| formula | case | functional | remark | result |
|---|---|---|---|---|
| bond scission of adsorbed CH₂C(O)O that gives CHC(O)O* and H* on rhodium (211) | - | RPBE//rev-vdW-DF2 | - | ETS − EIS, with the adsorbed reactant as initial state 0.91 eV |
| bond scission of adsorbed CH₃C(CH₂)OH that gives CH₃C(CH)OH* and H* on iridium (211) | - | optB88-vdW//rev-vdW-DF2 | the same calculation in rev-vdW-DF2 missed its lab check | ETS − EIS, with the adsorbed reactant as initial state 0.37 eV; transition-state energy referenced to the vapor-phase reactant -1.70 eV |
| MoSi₂(10-11) surface reaction SiBrI* → SiI* + Br* (hexagonal crystal structure, Si-terminated slab) | - | optB88-vdW//rev-vdW-DF2 | the same calculation in rev-vdW-DF2 missed its lab check; the surface itself rearranges | ETS − EIS, with the adsorbed reactant as initial state 0.28 eV |
| surface reaction CH₃C(CH₂)NCCHN* → CH₂C(CH₂)NCCHN* + H* on the Ni-terminated δ-Ni₂Si(100) surface (axes b < a < c) | - | r2SCAN+rVV10//rev-vdW-DF2 | the same calculation in rev-vdW-DF2 missed its lab check | ETS − EIS, with the adsorbed reactant as initial state 0.69 eV |
| EtCp* → cyclo[C(CH₂CH₂)CHCHCHCH]* + H* on Mo(110) | - | optB88-vdW//rev-vdW-DF2 | the same calculation in rev-vdW-DF2 missed its lab check | ETS − EIS, with the adsorbed reactant as initial state 0.73 eV |
| CH₂C(CH₂)N_ads → CH₂C(CH)N_ads + H_ads on aluminum-terminated theta-phase CuAl₂(001) | - | RPBE//rev-vdW-DF2 | the surface itself rearranges | ETS − EIS, with the adsorbed reactant as initial state 2.09 eV |
| the reaction CH2CCH* → CH2CC* + H* on Cu(111) | - | rev-vdW-DF2 | this method missed its lab check | ETS − EIS, with the adsorbed reactant as initial state 1.43 eV |
| bond scission of adsorbed CHNHC that gives CHNC* and H* on ruthenium (10-11) | - | r2SCAN+rVV10//rev-vdW-DF2 | the same calculation in rev-vdW-DF2 missed its lab check | ETS − EIS, with the adsorbed reactant as initial state 1.12 eV |
| the reaction CH3C(C)CH* → CH3CCH* + C* on Al/Sc-terminated Al3Sc(111) | - | optB88-vdW//rev-vdW-DF2 | the same calculation in rev-vdW-DF2 missed its lab check | ETS − EIS, with the adsorbed reactant as initial state 1.34 eV |
| the reaction Al(CH3)2ClF* → Al(CH3)ClF* + CH3* on Al-terminated γ-TiAl(110) | - | rev-vdW-DF2 | this method missed its lab check | ETS − EIS, with the adsorbed reactant as initial state 0.81 eV |
| SiHF₂* ⟶ SiHF* + F* at the Si-terminated (011) facet of PtSi (lattice constants b < a < c) | - | rev-vdW-DF2 | this method missed its lab check | ETS − EIS, with the adsorbed reactant as initial state 0.57 eV |
| *CH₃CHCH₂ → *CH₂CHCH₂ + *H on the Al/Ni-terminated NiAl(110) facet | - | RPBE//rev-vdW-DF2 | the reactant is unbound in this method, so this means little | ETS − EIS, with the adsorbed reactant as initial state 1.15 eV |
| the reaction H2O* → OH* + H* on Ru/Si-terminated CsCl-type RuSi(110) | - | optB88-vdW//rev-vdW-DF2 | the same calculation in rev-vdW-DF2 missed its lab check | ETS − EIS, with the adsorbed reactant as initial state 0.78 eV; transition-state energy referenced to the vapor-phase reactant 0.35 eV |
| *SiHF₂ → *SiHF + *F on the Co/Si-terminated CoSi(100) facet | - | rev-vdW-DF2 | this method missed its lab check | ETS − EIS, with the adsorbed reactant as initial state 0.68 eV |
| the reaction Al(EtCp)Cl2* → AlCl2* + (EtCp)* on Al/Co-terminated CoAl(110) | - | RPBE//rev-vdW-DF2 | the program warned about an electronic state | ETS − EIS, with the adsorbed reactant as initial state 0.30 eV; transition-state energy referenced to the vapor-phase reactant -0.81 eV |
| reaction Al(C2H5)2(acac)* → Al(C2H5)(acac)* + C2H5* on Al/Ir-terminated IrAl(110) | acac: acetylacetonate | r2SCAN+rVV10//rev-vdW-DF2 | the same calculation in rev-vdW-DF2 missed its lab check; a bond is so stretched that an adsorbate may be little more than its pieces | ETS − EIS, with the adsorbed reactant as initial state 0.32 eV |
| H transfer from adsorbed CH₃NCH to the Ni/Si-terminated NiSi(010) surface (unit cell with b < a < c) to give CH₂NCH* and H* | - | rev-vdW-DF2 | this method missed its lab check | ETS − EIS, with the adsorbed reactant as initial state 0.75 eV |
| bond scission of adsorbed CH₃C(C)NCHC that gives CH₂C(C)NCHC* and H* on nickel (111) | - | optB88-vdW//rev-vdW-DF2 | the same calculation in rev-vdW-DF2 missed its lab check | ETS − EIS, with the adsorbed reactant as initial state 1.37 eV |
| the reaction Mo(NH)(CO)* → Mo(CO)* + NH* on Mo/N-terminated β-Mo2N(001) | - | r2SCAN+rVV10//rev-vdW-DF2 | the same calculation in rev-vdW-DF2 missed its lab check | ETS − EIS, with the adsorbed reactant as initial state 1.05 eV |
| the reaction SiClF3* → SiClF2* + F* on Si-terminated tetragonal WSi2(112) | - | rev-vdW-DF2 | this method missed its lab check | ETS − EIS, with the adsorbed reactant as initial state 0.74 eV; transition-state energy referenced to the vapor-phase reactant 0.46 eV |
| splitting of chemisorbed Al(CH₃)₂ClF into adsorbed Al(CH₃)₂Cl and a fluorine adatom on Al-terminated Al₃Ti(110) | - | RPBE//rev-vdW-DF2 | - | ETS − EIS, with the adsorbed reactant as initial state 1.17 eV |
| splitting of chemisorbed SiBrI into adsorbed SiBr and an iodine adatom on Si-terminated NbSi₂(10-12) | - | rev-vdW-DF2 | this method missed its lab check; the saddle has no imaginary mode on a rigid slab; the surface itself rearranges; the top lies below the separated reactants or products | ETS − EIS, with the adsorbed reactant as initial state -0.04 eV |
| decomposition of adsorbed Al(CH₃CH(CH₂)CH₃)(acac) to adsorbed Al(acac) and CH₃CH(CH₂)CH₃ fragments on RhAl(110) with Al/Rh termination | acac: acetylacetonate | rev-vdW-DF2 | this method missed its lab check | ETS − EIS, with the adsorbed reactant as initial state 0.97 eV |
| elementary step SiH₃SiH* → SiH₃* + SiH* over the Si termination of C49-TiSi₂(021) indexed with a < c < b | - | rev-vdW-DF2 | this method missed its lab check | ETS − EIS, with the adsorbed reactant as initial state 0.48 eV |